Compound  Symmetry  Case  Method  Remark  Result  measured
monoclinic CaY3Zr2N6  C2/m  neutral nitrogen vacancy (VN) (next to 1 Ca, 3 Y and 2 Zr), 36-atom cell  r²SCAN+SOC  -  N(E) within ~0.4 eV of EF 0.172 states/eV per atom  -
trigonal NaBa2Ta3O9  P-3m1  neutral native tantalum interstitial (Ta_i), 30-atom cell  rev-vdW-DF2  -  N(E) within ~0.4 eV of EF 0.233 states/eV per atom  -
A15 Ti3Ir  -  substitutional rhenium on the titanium site (ReTi), 1 in 24  hybrid DFT (HSE06)  -  N(E) within ~0.4 eV of EF 0.781 states/eV per atom  -
orthorhombic Li2Tl  Cmcm  substitutional lead on the thallium site (PbTl), 1 in 12  DFT (r2SCAN)  -  N(E) within ~0.4 eV of EF 0.267 states/eV per atom  -
cubic NbRhCo4  F-43m  substitutional zinc on the cobalt site (ZnCo), 1 in 16  hybrid DFT (HSE06)  doubtful: the cells may be in different spin or electronic states, so their differences needn't come from the stated change  N(E) within ~0.4 eV of EF 0.326 states/eV per atom; electron spin polarization in an energy window around EF -35.31 %; net spin magnetization integrated over the cell 28.96 μB; maximum site-projected spin moment 2.139 μB  -
trigonal Au4Ga3Sn3  P3m1  -  r²SCAN+SOC  doubtful  N(E) within ~0.4 eV of EF 0.338 states/eV per atom  -
orthorhombic HfTa2C2  Immm  neutral native carbon interstitial (C_i), 35-atom cell  DFT (PBEsol)  -  N(E) within ~0.4 eV of EF 0.325 states/eV per atom  -
Cu2Sb-type MnAlGe  P4/nmm  -  DFT (r2SCAN)  -  N(E) within ~0.4 eV of EF 0.353 states/eV per atom; electron spin polarization in an energy window around EF 32.88 %; maximum site-projected spin moment 2.638 μB  ordered moment 1.7 μB (Cu2Sb type, for Mn, M(I) site)
triclinic Ta2W2S7Te  P1  -  HSE06+D3(BJ)  -  N(E) within ~0.4 eV of EF 0.330 states/eV per atom  -
tetragonal Sr2Pd3AgBi4  P-4m2  neutral antisite palladium on the bismuth sublattice (PdBi) (site 3 of 3), 30-atom cell  hybrid DFT (HSE06)  -  N(E) within ~0.4 eV of EF 0.415 states/eV per atom  -
orthorhombic La8SiSb5Bi2  Fmmm  middle pair  DFT (PBEsol)  -  N(E) within ~0.4 eV of EF 0.466 states/eV per atom; pair interaction energy E_int (negative values indicate attraction) 0.005 eV  -
tetragonal Zr8C4O  P-4m2  neutral native zirconium interstitial (Zr_i), 26-atom cell  DFT (PBEsol)  -  N(E) within ~0.4 eV of EF 0.569 states/eV per atom  -
In5AlAs6  P-1  neutral Al interstitial, 36-atom cell  DFT (r2SCAN)  -  N(E) within ~0.4 eV of EF 0.373 states/eV per atom  -
trigonal Pd2AgSn2  P-3m1  substitutional antimony on the tin site (SbSn), 1 in 12  DFT (r2SCAN)  -  N(E) within ~0.4 eV of EF 0.284 states/eV per atom  -
tetragonal CuSn2S4  I41/amd  substitutional zinc on the copper site (ZnCu), 1 in 4  OFR2  -  N(E) within ~0.4 eV of EF 0.405 states/eV per atom  -
Zr4NiC3  P63/mmc  -  DFT (r2SCAN)  -  N(E) within ~0.4 eV of EF 0.304 states/eV per atom  -
hexagonal TaW3Se6Te2  P-6m2  -  r²SCAN+rVV10  -  N(E) within ~0.4 eV of EF 0.210 states/eV per atom  -
tetragonal SrNi4In2  I4/mcm  -  hybrid DFT (HSE06)  -  N(E) within ~0.4 eV of EF 0.540 states/eV per atom  -
CaScGa  P4/nmm  neutral N interstitial, 24-atom cell  r²SCAN+SOC  -  N(E) within ~0.4 eV of EF 0.635 states/eV per atom  -
tetragonal indium  I4/mmm  substitutional arsenic impurity (AsIn), 1 in 32  hybrid DFT (HSE06)  -  N(E) within ~0.4 eV of EF 0.381 states/eV per atom  -
hexagonal SrRh6As4  P-6m2  substitutional bismuth on the arsenic site (BiAs) (9-fold site), 1 in 12  TM  -  N(E) within ~0.4 eV of EF 0.496 states/eV per atom  -
orthorhombic MnCr2WO8  Cmmm  -  WC  not the ground state  N(E) within ~0.4 eV of EF 0.390 states/eV per atom; electron spin polarization in an energy window around EF 59.57 %; maximum site-projected spin moment 3.052 μB  -
hexagonal TiCrAs  P-62m  neutral antisite arsenic on the titanium sublattice (AsTi), 27-atom cell  DFT (r2SCAN)  doubtful  N(E) within ~0.4 eV of EF 0.580 states/eV per atom; electron spin polarization in an energy window around EF -7.76 %; net spin magnetization integrated over the cell 7.194 μB; maximum site-projected spin moment 2.363 μB  -
orthorhombic LaPt2Ga  Pnma  substitutional palladium on the platinum site (PdPt) (5-fold site), 1 in 16  r²SCAN+SOC  -  N(E) within ~0.4 eV of EF 0.492 states/eV per atom  -